Q: What does r²SCAN+rVV10 on rev-vdW-DF2 geometries give for an ordered monolayer of the carboxylic acid C9H18O2 (R-COOH → RCOO* + ½ H2, R = octyl) on clean nickel (111) surface (5.5 × 10¹⁴ molecules/cm², 2 per cell) (remark: not checked against measurements; uncertain by about 0.2 μB)?
A: The Δμ_spin of the ferromagnetic slab (coated − uncoated) is 0.0 μB per molecule.